{"compound": "tetragonal Mn2Ge (001) surface", "space_group": "I4/mmm, tetragonal", "system": "12.3 Å film", "method": "PBEsol+SOC", "density of states within about 0.2 eV of the Fermi level [states/eV per atom]": 0.911, "largest spin moment on one atom [μB]": 2.499, "largest orbital moment on one atom, in size [μB]": 0.022}
{"compound": "monoclinic Au5Cu4Ga2 (100) surface", "space_group": "C2/m, monoclinic", "system": "8.6 Å film", "method": "PBEsol", "density of states within about 0.2 eV of the Fermi level [states/eV per atom]": 0.308}